{"formula": "BaSrNCl(11-20) surface", "sg": "R3m, no. 160", "case": "film thickness 15.7 Å", "xc": "HSE12s", "EA [eV]": 1.18}
{"formula": "TiPt2Ga", "sg": "Pmmn", "case": "Al substituting for Ga, 1 in 8", "xc": "r²SCAN+D3(BJ)+SOC", "remark": "doubtful: it includes the strain energy of another functional's geometry", "substitutional energy [eV]": -0.63}
{"formula": "ZrAuZn4", "sg": "P6/mmm", "case": "neutral Zn vacancy, 36-atom cell", "xc": "r²SCAN", "mean density of states in a window of roughly ±0.4 eV centred on E_F [states/eV per atom]": 0.384}
{"formula": "Ga2NAs", "sg": "Pmc21, no. 26", "case": "neutral vacant Ga site (site 2 of 2), supercell size: 32 atoms, reference: pure elements", "xc": "HSE06", "remark": "doubtful: it includes the strain energy of another functional's geometry", "energy of formation [eV]": 3.36}
{"formula": "CdZn4SeTe4", "sg": "Imm2, no. 44", "xc": "Stillinger-Weber (force field)", "V/N [Å³/atom]": 28.2}
{"formula": "Au2Cu3InSn6", "sg": "R-3", "xc": "PET-OMat-S (machine-learned potential)", "remark": "without LO-TO splitting", "ω_max(Γ) [cm⁻¹]": 190}
{"formula": "Ir7Rh3(010) surface", "sg": "C2/m, no. 12", "case": "film thickness 5.7 Å", "xc": "PBEsol", "surface energy per unit area [J m⁻²]": 3.19}
{"formula": "CoPtNi2", "sg": "P4/mmm, no. 123", "case": "Fe-for-Ni substitution, Fe doping level: 25%", "xc": "PBEsol", "a [angstrom]": 3.619, "c-axis lattice parameter [angstrom]": 3.605, "average bond length at the dopant site (12 nearest neighbors) [angstrom]": 2.556, "volume change per atom [%]": 0.820}